LiNbO3-type magnesium titanium trioxide [R3c], titanium-site arsenic, 1 out of 8 by DFT (PBEsol) (remark: doubtful) → largest local magnetic moment (spin contribution) 0.068 μ_B
β-Ge3N4 [P63/m], Rh substituting for Ge, 1 in 18 by HSE06 hybrid DFT (remark: doubtful: differences from other cells or methods may come from unequal k-meshes, smearings or other settings) → largest local magnetic moment (spin contribution) 0.444 μ_B
AlCrSe3 [Cmc21], 2D sheet, 1 layer thick by MVS → largest local magnetic moment (spin contribution) 3.244 μ_B
elpasolite CrF6NaRb2, (110) slab, 5.9 Å thin film by HISS → largest local magnetic moment (spin contribution) 2.547 μ_B
Hf2MoO6 [C2/m] by HSE06 hybrid DFT → largest local magnetic moment (spin contribution) 1.791 μ_B
ordered Sn0.75Ge0.25O2 [Pmmm], oxygen-site nitrogen (site 4 of 4), 1 out of 16 by HSE06@PBE (remark: doubtful: differences from other cells or methods may come from unequal k-meshes, smearings or other settings) → largest local magnetic moment (spin contribution) 0.302 μ_B
orthorhombic dibarium silicate, silicon-site niobium, 1 out of 4 by r2SCAN meta-GGA (remark: doubtful: two programs disagree under PBEsol) → largest local magnetic moment (spin contribution) 0.438 μ_B
CuAl2O4 [Fd-3m] by HSE06 hybrid DFT → largest local magnetic moment (spin contribution) 0.652 μ_B
H2O5SeV [P-1] by r2SCAN+D3(BJ) → largest local magnetic moment (spin contribution) 0.777 μ_B
AsH2MnO5 [C2/c] by PBEsol+SOC (remark: not the ground state) → largest local magnetic moment (spin contribution) 3.610 μ_B, magnitude of the largest atomic orbital magnetic moment 0.012 μ_B
BaCoO8Te2 [C2/m], (100) slab, 8.5 Å thin film by HSE06 hybrid DFT → largest local magnetic moment (spin contribution) 2.014 μ_B
AsCrSe [P213], neutral hydrogen in an interstitial position, 24-atom supercell by r2SCAN+rVV10 (remark: doubtful: the result may have an error that comes from the set-up or the analysis) → largest local magnetic moment (spin contribution) 3.053 μ_B
F6LiV [C2/m], neutral lithium vacancy, 32-atom supercell by r2SCAN+D3(BJ)-ATM → largest local magnetic moment (spin contribution) 0.097 μ_B
AgRb2Se4V [Fddd], (100) slab, 4.4 Å thin film by HISS → largest local magnetic moment (spin contribution) 2.502 μ_B
CoF4Mg [Cmmm], fluorine-site oxygen (next to 1 Co and 2 Mg), doped with 12.5% oxygen and biaxially strained by +1% in the (001) plane (tetragonal {001}) by HISS (remark: doubtful: the result may have an error that comes from the set-up or the analysis) → largest local magnetic moment (spin contribution) 2.894 μ_B
scheelite-type strontium tungsten oxide, strontium-site lutetium, doped with 25% lutetium by PBEsol+SOC (remark: doubtful: differences from other cells or methods may come from unequal k-meshes, smearings or other settings) → largest local magnetic moment (spin contribution) 0.475 μ_B
Ag2Cu3F8 [C2/m], (110) slab, 5.1 Å thin film by r2SCAN+rVV10 → largest local magnetic moment (spin contribution) 0.763 μ_B
ordered InP0.75As0.25 [P-4m2], neutral indium vacancy (next to 4 P), 32-atom supercell by r2SCAN meta-GGA → largest local magnetic moment (spin contribution) 0.168 μ_B
BaF6V2 [P-31m] by DFT (PBEsol) (remark: not the ground state) → largest local magnetic moment (spin contribution) 2.365 μ_B
CeCu2LiP2, slab model of the (11-20) surface, t ≈ 8 Å, outermost Ce atoms replaced with Lu by HSE06 hybrid DFT → largest local magnetic moment (spin contribution) 0.971 μ_B
double perovskite Ca2CoO6Te, (010) slab, 8.4 Å thin film by DFT (PBEsol) → largest local magnetic moment (spin contribution) 2.583 μ_B
F11Hf2NaV [C2/m] by r2SCAN+D3(BJ) → largest local magnetic moment (spin contribution) 2.418 μ_B
IrO4Rb4 [I4/m], (100) slab, 4.1 Å thin film by DFT-LDA (remark: not the ground state) → largest local magnetic moment (spin contribution) 1.441 μ_B
Br2Cl2Li2Mn [Pmm2] by r2SCAN+SOC → largest local magnetic moment (spin contribution) 4.523 μ_B, magnitude of the largest atomic orbital magnetic moment 0.005 μ_B